DFT results

1. InGa₅Al₂P₈ (#6): r²SCAN calculated widest gap near the Fermi level 1.750 eV, calculated gap between filled and empty levels 1.750 eV
2. rubidium ozonide(001) slab (#14), 7.4 Å film: HSE (remark: doubtful: it includes the strain energy of another functional's geometry) surface energy 0.00 J/m2
3. BiSbS₃ (#12), 2D form, 1 layer: GW (G0W0@r2SCAN) calculated band gap 2.56 eV
4. Bi₂OS₂ (#67), silicon-for-sulfur substitution (Si(S)) (4-fold site), 1 in 12: r2SCAN+D3(BJ) lattice constant a 5.592 Å, lattice constant b 5.578 Å, lattice constant c 13.91 Å, mean distance from the doped site to its 4 nearest neighbours 2.830 Å, change in volume per atom 0.200 %
5. Ca₉Te₂SeC₉ (#189): r²SCAN calculated band gap 1.23 eV
6. ordered Ta₂W₀.₅Mo₀.₅ (#123): HSE (remark: doubtful: it includes the strain energy of another functional's geometry) formation energy -0.13 eV/atom
7. boron monoselenide (#42), 2D form, 4 layers: GW (G0W0@r2SCAN) calculated band gap 3.38 eV
8. Li₃RhH₄ (#63), nickel-for-rhodium substitution (Ni(Rh)), 1 in 8: LDA (remark: doubtful: it includes the strain energy of another functional's geometry) substitution energy 1.06 eV
9. epsilon carbide (Fe₃C), neutral boron at an interstitial site (Bᵢ), 24-atom cell: GGA-PBEsol density of states within about 0.4 eV of the Fermi level 0.849 states/eV per atom, spin polarisation near the Fermi level -27.37 %, net spin moment of the cell 30.29 μB, largest spin moment on one atom 1.884 μB
10. Ti2GeN (P63/mmc), Bi substituting for Ti, 25% Bi: SCAN density of states within about 0.4 eV of the Fermi level 0.476 states/eV per atom
11. Hf3Co (Cmcm), neutral Hf vacancy (15-fold site), 24-atom cell: LDA density of states within about 0.4 eV of the Fermi level 1.123 states/eV per atom
12. AuGaS2 (Cc), Ge substituting for Ga, 1 in 8: HSE calculated widest gap near the Fermi level 0.720 eV, calculated gap between filled and empty levels 0.720 eV, net spin moment of the cell 1 μB, largest spin moment on one atom 0.176 μB
13. Al₂NP(112̄0) slab (#160), 5.2 Å film: r²SCAN electron affinity 4.16 eV
14. Ti4PtZn (P4/mmm): r2SCAN+SOC density of states within about 0.2 eV of the Fermi level 0.634 states/eV per atom
15. Ti₃Ga₂N(001) slab (#213), 6.8 Å film: r²SCAN work function 3.75 eV
16. CaY2In9 (P4/mmm), Mg substituting for In (site 1 of 4), 1 in 18: GGA-PBEsol density of states within about 0.4 eV of the Fermi level 0.421 states/eV per atom